{"compound": "(100) TiO₂/SiO₂ SL (anatase)", "system": "alternating 2 and 1 cation planes, zero stress, space group P1", "method": "r2SCAN+rVV10", "remark": "not checked against measurements", "CN_eff(Si)": 4.4, "greatest distance of any Si atom from its ideal site [Å]": 0.93, "greatest distance of any O atom from its ideal site [Å]": 0.74}
{"compound": "polar orthorhombic (Pca21) Hf0.25Zr0.75O2 with Si on 3.12% of the cation sites", "system": "stress-free, one quasi-random Zr24Hf7SiO64 cell", "method": "r2SCAN+rVV10", "CN_eff(Si)": 5.1, "d_mean(Si), bond length [Å]": 1.805, "CN_eff(Zr)": 6.6, "d_mean(Zr), bond length [Å]": 2.140, "CN_eff(Hf)": 6.6, "d_mean(Hf), bond length [Å]": 2.122}